First-principles data

Compound & Symmetry & Case & Theory & Result & expt. \\
\hline
Cs$_2$CaCd$_2$S$_4$ & #12 & - & evGW0@r²SCAN & theoretical lowest direct bandgap 3.580 eV & - \\
Cs2Sr2PBi & P4mm & +3% biaxial strain in the (100) plane, other dimensions held & HSE06 & theoretical lowest direct bandgap 1.299 eV & - \\
Ti2Ge5C7 & R3m & - & GFN1-xTB (tight binding) & theoretical lowest direct bandgap 1.289 eV & - \\
2H-CuAlO$_2$ & - & - & DD-RSH-CAM & theoretical lowest direct bandgap 5.092 eV & - \\
RbHI$_2$ & #15 & - & DD-r²SCANH & theoretical lowest direct bandgap 6.470 eV & - \\
CaHfIrAl & #216 & - & B3PW91 & theoretical lowest direct bandgap 2.646 eV; median optical excitation energy 3.756 eV & - \\
α-PtO2 & P-3m1 & - & LDA+U & theoretical lowest direct bandgap 1.934 eV & - \\
CuZn$_2$GaTe$_4$ & #121 & -1.6% biaxial strain in the (100) plane & optB88-vdW & theoretical lowest direct bandgap 0.504 eV & - \\
SnPtS$_4$ & #164 & +4.5% uniaxial strain along [1-100], other dimensions held & SCAN0 & theoretical lowest direct bandgap 2.890 eV & - \\
3C-SiC & F-43m & - & HSE06 & theoretical lowest direct bandgap 5.755 eV & smallest direct gap = 6.0 eV (3C, 298 K) \\
CsAlS$_2$ & #15 & +0.8% uniaxial strain along [010] & rSCAN & theoretical lowest direct bandgap 4.025 eV & - \\
MgAs2 & I4122 & - & HSE06 & theoretical lowest direct bandgap 1.504 eV; direction-averaged hole mass m$_h$ (harmonic mean) 0.328 mₑ & - \\
GaBrI$_2$ & #2 & at 8 GPa & rVV10 & theoretical lowest direct bandgap 1.042 eV & - \\
Ba$_2$Ag$_2$SeTeF$_2$ & #99 & +1.5% biaxial strain in the (100) plane & HSE06 & theoretical lowest direct bandgap 2.064 eV; strain energy 2.835 meV atom⁻¹; average in-plane stress (tensile positive) 1.240 GPa & - \\
calcite CaCO$_3$ & - & - & HSE06 & theoretical lowest direct bandgap 7.326 eV & - \\
CaO$_2$ & #15 & -4.5% biaxial strain in the (001) plane, other dimensions held & HSE06 & theoretical lowest direct bandgap 5.326 eV & - \\
As$_2$Se$_3$ & #164 & - & HSE06+D3(BJ) & theoretical lowest direct bandgap 0.784 eV & As2Se3 (phase not stated): smallest direct gap = 2.2 eV (single crystal, optical absorption and photoconduction) \\
SbOF & P21 & - & rVV10 & theoretical lowest direct bandgap 2.987 eV & - \\
AuScTe2 & I-42d & - & AM05 & theoretical lowest direct bandgap 1.293 eV & - \\
Mg4SSe3 & Pm-3m & -1% uniaxial strain along [001] & vdW-DF2 & theoretical lowest direct bandgap 1.769 eV & - \\
CaPtAs$_2$O$_8$ & #12 & +2% biaxial strain in the (001) plane & PBEsol & theoretical lowest direct bandgap 1.595 eV & - \\
fluorite-type SrCl$_2$ & - & - & GW (G0W0@r²SCAN) & theoretical lowest direct bandgap 8.255 eV & band gap = 7.5 eV \\
Li$_2$Ga$_2$SeTe$_3$ & #5 & - & PBEsol & theoretical lowest direct bandgap 1.758 eV & - \\
Cd6SeTe5 & Pmm2 & - & HSE06 & theoretical lowest direct bandgap 1.365 eV & - \\
YBi$_3$O$_4$Se$_2$ & #38 & +1% biaxial strain in the (001) plane, other dimensions held & HSE06 & theoretical lowest direct bandgap 2.556 eV & - \\
alpha-CO & - & - & RS-DDH & theoretical lowest direct bandgap 12.09 eV & - \\
SrCd$_3$O$_4$ & #221 & on the lattice of Cd3HgO4 & HSE06 & theoretical lowest direct bandgap 1.869 eV & - \\
Na$_3$Sr$_3$AsSb$_2$ & #189 & at 4.5 GPa & HSE06 & theoretical lowest direct bandgap 1.703 eV & - \\
CsLiSe & #129 & - & rSCAN & theoretical lowest direct bandgap 2.823 eV & - \\
BaB2HfO6 & R-3 & - & HSE06 & theoretical lowest direct bandgap 6.700 eV & - \\
zincblende ZnS & #216 & +1.6% biaxial strain in the (110) plane, other dimensions held & QSGW & theoretical lowest direct bandgap 3.957 eV & unstrained ZnS (sphalerite, F-43m): band gap = 3.6 eV (at Γ) \\
Mg2AlTaO6 & Fm-3m & - & mTASK & theoretical lowest direct bandgap 5.034 eV & - \\